Calculated properties

r2SCAN+rVV10 predicts that a-B₅₉N₄₁ (3.486 g/cm3) (remark: a learned potential made the glass) has a Young's modulus of 738.558 GPa, a mean coordination of 4.340, a mean bond length of 1.579 Å, a formation energy of -0.522 eV/atom and a pressure of 43.332 GPa.

r2SCAN meta-GGA predicts that a-HfO₂-Al₂O₃-BaO-Y₂O₃ (molar ratio 48.8:16.2:26.2:8.8) (remark: a learned potential made the glass) has a static dielectric constant of 15.656.

HSE06 hybrid DFT gives interstitial Ag in amorphous Al2O3 (mean over sites) (remark: this method failed its lab check; a learned potential made the glass; often metastable) a transition level above valence band (+3/+2) of -0.10 eV and a transition level below conduction band (+3/+2) of 5.56 eV.

r2SCAN+rVV10 predicts that a-S₅₀Sb₃₃Se₁₀Ge₇ (remark: a learned potential made the glass) has an electronic dielectric constant of 7.84 and a static dielectric constant of 18.6.

r2SCAN+rVV10 gives a-Ta₂O₅-Nb₂O₅ (molar ratio 55:45) (remark: a learned potential made the glass; the cells have voids) a harmonic heat capacity (500 K) of 0.423 J/(g K) and a harmonic heat capacity (600 K) of 0.439 J/(g K).

r2SCAN+rVV10 predicts that a-ZrO₂-La₂O₃-TiO₂ (molar ratio 62.4:15.6:22) (remark: a learned potential made the glass) has a mean Born charge (La) of 4.31 e, a mean Born charge (O) of -2.57 e, a mean Born charge (Ti) of 4.69 e and a mean Born charge (Zr) of 5.10 e.

r2SCAN+rVV10 predicts that a-SiO₂-P₂O₅-TiO₂-B₂O₃ (molar ratio 67.1:9.2:17.3:6.4) (remark: a learned potential made the glass; the cells have voids) has a longitudinal speed of sound of 5.18 km/s and a transverse speed of sound of 3.05 km/s.

HSE06 hybrid DFT gives a-Al₂O₃-SiO₂-MgO (molar ratio 38.9:43.1:18.1) (remark: a learned potential made the glass) a computed gap with tail states of 5.135 eV.

r2SCAN with HSE06's shift predicts that amorphous C42B33H25 at 2.004 g/cm³ (remark: a learned potential made the glass; this method failed a lab check: refractive index) has a refractive index at 633 nm of 2.406.

r2SCAN+rVV10 gives a-Se₅₅Sb₃₀Si₁₅ (remark: a learned potential made the glass) an electronic dielectric constant of 8.35 and a static dielectric constant of 16.2.

r2SCAN with HSE06's shift gives a-Hf₀.₅Mg₀.₅O₀.₆₇N₀.₅₅ (remark: a learned potential made the glass) a computed Tauc gap of 3.531 eV and a refractive index at 633 nm of 2.201.

r2SCAN+rVV10 predicts that a-Al₀.₅₅Si₀.₄₅O₀.₈₃N₀.₆ (remark: a learned potential made the glass; this method failed its lab check; its conductivities tend to be low) has a Allen-Feldman thermal conductivity at 300 K of 1.33 W/(m K) and a thermal diffusivity at 300 K of 0.600 mm²/s.

HSE06 hybrid DFT gives Ru at the Al position in a-Al₂₅Hf₁₂.₅O₆₂.₅ (mean over sites) (remark: this method missed its lab check; a learned potential made the glass) a vertical level above valence band (charge +3 to +2) of 1.54 eV, a vertical level below conduction band (charge +3 to +2) of 4.18 eV, a vertical level above valence band (charge +2 to +1) of 2.39 eV, a vertical level below conduction band (charge +2 to +1) of 3.34 eV, a vertical level above valence band (charge +1 to +2) of 0.35 eV and a vertical level below conduction band (charge +1 to +2) of 5.38 eV.

r2SCAN with HSE06's shift gives a-Ge₅₀Se₃₁Te₁₉ (remark: a learned potential made the glass; this method failed a lab check: Tauc gap, between like materials) a computed Tauc gap of 0.619 eV.

r2SCAN+rVV10 predicts that a-ZnO-GeO₂-WO₃-Ga₂O₃ (molar ratio 44:30.4:20.9:4.7) (remark: a learned potential made the glass; this method failed its lab check; its conductivities tend to be low) has a Allen-Feldman thermal conductivity at 300 K of 0.609 W/(m K) and a thermal diffusivity at 300 K of 0.266 mm²/s.

r2SCAN+rVV10 predicts that a-Se₅₆Ge₂₇Te₁₀Sb₇ (remark: a learned potential made the glass) has a density of 4.532 g/cm³, a Young's modulus of 17.385 GPa, a mean coordination of 2.620, a mean bond length of 2.461 Å and a formation energy of -0.163 eV/atom.